Formula  Symmetry  Case  Theory  Lowest zone-centre optic mode frequency (negative when imaginary) [1/cm]
stannite Cu₂CdSiTe₄  -  -3% uniaxial strain along [100], other dimensions held  r²SCAN  41.08
Sn₂PtS₄Se₂  C2/m, #12  -  r2SCAN+D3(BJ)  56.82